- gaseous chlorine monofluoride (ClF), Cl atom (bonded to F), isolated molecule: CCSD(T) with a fixed core hole on r2SCAN+rVV10 geometries Cl 2p3/2 core-electron binding energy shift (ΔCEBE) relative to Cl bound to H in an isolated HCl molecule 1.94 eV
- sphalerite ZnSe, Se self-interstitial, charge 0, atom: Se with 1 Se at 2.33 Å and 2 Zn at 2.37 to 2.47 Å, part of the defect: r²SCAN ground-state partial charge on selenium from Bader analysis -0.47 e, Δq_Bader(Se) relative to the pristine bulk 0.33 e
- alpha-GaN, Mo interstitial defect, charge +3, spin 3/2, about Cs symmetry, nucleus: Ga with 4 N at 1.91 to 2.02 Å, 2.81 Å from the atom with the most spin: PBEsol on HSE06 geometries (remark: the sign means little, as η is near 1) nuclear quadrupole coupling constant (NQCC) of gallium-69 26.0 MHz
- wurtzite CdSe (P63mc) with In on 2.78% of the Cd sites (4.9×10²⁰ cm⁻³), periodic array of neutral dopants, at the undoped r2SCAN+rVV10 lattice, no spin-orbit coupling: HSE06 on r2SCAN geometries (remark: this method missed its lab check) calculated ΔE_g on doping (host-like band edges) -0.107 eV
- H-Ge(100) surface (2×1, 1 H on each dimer atom), etch step F2(g) → F (on a further Ge) + F (on the site's neighbour H), with the surface's Ge-H (the named bond) parted, which frees HF (the first reaction of F2 near the Ge-H end group's bond of (*Ge)2(*GeH)GeH), periodic slab with a lateral area of 1.28 nm²: r2SCAN+rVV10 dipole change Δμ per cell along the outward surface normal (adsorbed-product state minus starting surface) -0.05 e Å
- TaC (Fm-3m), dissolved La, rich limits set by the pure elements or spontaneous vacancies, ignoring other compounds: RPBE on r2SCAN geometries (remark: the same calculation in r2SCAN missed its lab check) Q (V_Ta mechanism, equilibrium, Ta-rich, from the most stable site) 7.25 eV, equilibrium activation energy Q for diffusion via Ta vacancies in the C-rich limit, measured from its lowest-energy site 6.83 eV
- interstitial Rh in amorphous Sc2O3, charge state +1, averaged over cells: DD-PBE0 on r2SCAN geometries (remark: not checked against measurements; a learned potential made the glass; the glass settles at the lowest site, which raises the barrier) E_m for migration 10 Å away from the lowest-energy site 2.66 eV
- Mg diffusion in bulk hcp Ru: RPBE (remark: the same calculation in r2SCAN missed its lab check) E_a (diffusion, incl. any defect formation) 4.54 eV
- rearranged form of bare β-Si3N4(0001), one impact of a neutral 5 eV Cl atom, incident along the normal, on a line that passes 1.78 Å from N 0.8 Å below the top and 0.46 Å from Si 1.9 Å below the top, slab at 0 K: r2SCAN+rVV10 on r2SCAN geometries (remark: not checked against measurements; one trajectory, not a mean) long-term energy change, relaxed Cl-bearing slab and sputtered species at rest, relative to the intact slab plus the free Cl projectile -3.42 eV
- Hf(NMe2)4 adsorbed on bare zinc-blende ZnS(110), coverage 0.82 per nm², intact: ωB97M-V//r2SCAN+rVV10 (remark: the same calculation in r2SCAN+rVV10 missed its lab check) E_ad (negative values indicate attraction to the surface) -2.10 eV
- the aqueous cleavage of the Zr-N bond of Zr(OH)3-NHZr(OH)3 (a cluster model of the oxidised surface of a nitride of Zr) by H3PO4, 3 further explicit waters, etchant at 1 mol/L, a path on which the metal first binds the new group: ωB97M-V/C-PCM//B3LYP-D4 (remark: this method missed its lab check; includes the metal's uptake of water; the metal may hold too few waters; forms with a further bridge, which can be much lower, were left out) Gibbs free energy of TS2 (Zr–N bond cleavage) relative to the separated reactants at 25 °C -188.6 kJ/mol
- a-In-Hf-O (In:Hf = 5:1) containing an H_i defect, realization no. 4 of the 155-atom cell: r2SCAN + transition-state theory (remark: a learned potential made the glass; the activation energy is too high, to judge by measurements on In-Ga-Zn oxides) activation energy of the defect's diffusivity at charge +1, 100 to 400 °C 1.18 eV, base-10 logarithm of the diffusivity prefactor D_0 in cm²/s in the +1 charge state, 100–400 °C -1.4